We ran r2SCAN meta-GGA on Au segregated at the Σ9 (221)[1-10] symmetric tilt grain boundary in fcc Cu (substituting on the most compressed Cu site, one solute atom per 0.77 nm²) (remark: this method missed its lab check) and found that its segregation energy relative to a substitutional site in bulk Cu (negative = favorable segregation) is 0.06 eV.